DFT results

DFT-r2SCAN gives Mg on Ga's site at the perfect screw dislocation in GaAs (space group F-43m) (Burgers vector 1/2⟨110⟩, line along ⟨110⟩, core structure: glide set, reconstructed with a double period, one defect per 16.0 Å of line) (remark: not checked against measurements) a +1/-1 charge-state transition energy at the dislocation core, referenced to the bulk valence band edge of 0.17 eV.
DFT-r2SCAN gives interstitial K at the Frank partial of interstitial type in Si (space group Fd-3m) (Burgers vector 1/3⟨111⟩, line along ⟨110⟩, fault plane (111), core structure: 5/7 ring, with every atom fourfold, one defect per 15.4 Å of line) (remark: not checked against measurements) a +1/0 charge-state transition energy at the dislocation core, referenced to the bulk valence band edge of 0.20 eV and a (+1/-1) transition level above the bulk valence band maximum for the defect in bulk material of 0.56 eV.